First-principles data

Mn substituting for Sc at the Σ11 (113)[1-10] symmetric tilt grain boundary in L12 Al3Sc, substituting for Sc 2.6 Å from the boundary plane, one solute atom per 1.11 nm² / r²SCAN (remark: not checked against measurements) / segregation energy relative to a substitutional site in bulk Al₃Sc (negative = favorable segregation) -0.03 eV
Mn substituting for Sc at the coincidence interface of Al3Sc(111) with Si-terminated 3C-SiC(111), substituting on the most open Sc site, one solute atom per 1.16 nm², matched at 4:13 surface cells, rotated by 13.9°, SiC strained by 4.1% and 4.1% / r²SCAN (remark: not checked against measurements; an idealized interface, with no sites tried inside the SiC) / segregation energy relative to a substitutional site in bulk Al₃Sc (negative = favorable segregation) -0.26 eV